r2SCAN predicts that CaCuSi (P-6m2) has a unscreened plasma energy of free electrons of 5.33 eV, a least unscreened plasma energy over polarisations of 3.83 eV, a lowest plasmon of 3.26 eV, an interband onset of 0.61 eV, a width of clear window above plasmon of 0.00 eV and a plasmonic quality −ε1/ε2 at 633 nm of 0.49.
r2SCAN+rVV10 gives Sr2PtSbN (P4/mmm) a bulk modulus of 71 GPa.